First-principles data

r²SCAN+U gives a randomly substituted solid solution of Bi₂Fe₃.₅Al₀.₅O₉ in Pbam a volume of 13.4 Å³ per atom.
HSE06 gives the (N_O–N_O) defect complex in baddeleyite (zirconium(IV) oxide) (remark: N_O–N_O(+6) may not be converged) a net magnetic moment of the defect with charge +6 of 0 Bohr magnetons.
r²SCAN+rVV10 predicts that the monoclinic C₈HN₄O₂Rb(101) surface in P2₁/c (OH (out of C₃OH) termination above CN (out of CN₂), a half layer of Rb₂C₈O₂N₂, N (out of CN₂), 3 C (out of C₃OH) and N) has a surface energy per unit area of 0.18 J/m².
r²SCAN+rVV10 with HSE06 band edges predicts that the point defect Li_Mg in monoclinic Mg3 Se1 Te2 in Cc (site 4a at 0 0.07 0) (remark: further charges may be stable) has a 300 K emission peak width (FWHM) for capture of a CBM electron by the 0 charge state of 0.44 eV.
r²SCAN+rVV10 with HSE06 band edges gives the point defect Sᵢ in cubic silver niobium sulfide (Ag₃NbS₄) in P4̄3m (in the growth that favours it most) (remark: further charges may be stable) a defect formation energy at the valence band maximum (q = 0) of 1.29 eV, a defect formation energy at the valence band maximum (q = -1) of 3.40 eV and a defect formation energy at the valence band maximum (q = -2) of 6.20 eV.
r2SCAN predicts that the (001) surface plane of orthorhombic calcium lanthanum oxide (CaLa₂O₄) in Pnma (O termination above O and Ca, from the bulk band edges) has an electron affinity χ of 1.81 eV.
r²SCAN+U predicts that the (110) surface plane of monoclinic nickel oxide (Ni₅O₈) in C2/m (O termination above O and Ni) has a surface energy per unit area of 1.21 J/m².
r²SCAN with HSE06 band edges gives Cu vacancy in Cu6SnWSe8 in F-43m (in the growth that favours it most) a ΔHf (EF = E_VBM + Eg/2) of 0.42 eV.
r²SCAN+rVV10 with HSE06 band edges gives Se vacancy in SiSe2 in P21/c (site 4e at 0.49 0.19 0.73) a number of unpaired electrons (q = +2) of 0.00, a number of unpaired electrons (q = 0) of 0.00, a number of unpaired electrons (q = -1) of 1 and a number of unpaired electrons (q = -2) of 0.00.
HSE06 predicts that the (Al_Si–Hf_Si) defect complex in β-trisilicon tetranitride (remark: some electrons of Al_Si–Hf_Si(-3) may be the host's own) has a net magnetic moment of the defect with charge -3 of 0 Bohr magnetons.
r2SCAN gives N on O's site next to interstitial H in monoclinic HfO2 in P21/c a metastable charge-state transition level (3+/4+) referenced to the VBM of 0.17 eV, a metastable charge-state transition level (2+/3+) referenced to the VBM of 0.10 eV, a metastable charge-state transition level (1+/2+) referenced to the VBM of 0.99 eV, a metastable charge-state transition level (0/1+) referenced to the VBM of 0.54 eV and a metastable charge-state transition level (2-/1-) referenced to the VBM of 2.64 eV.
r²SCAN with HSE06 band edges predicts that the point defect N_O in cubic Ba2 O6 Se1 Sr1 in Fm3̄m (remark: further charges may be stable) has a ZPL energy for hole capture by the -1 charge state of 2.29 eV, a structural relaxation energy after a defect of charge -1 captures a hole of 0.98 eV, an average phonon energy for hole capture in charge state -1 of 51 meV, a lower limit on the Huang–Rhys factor for hole capture by a center of charge -1 of 19.2, a crossing-point barrier for nonradiative multiphonon hole capture by the center in charge state -1 of 0.44 eV and an emission maximum assuming radiative hole capture by a center of charge -1 of 1.31 eV.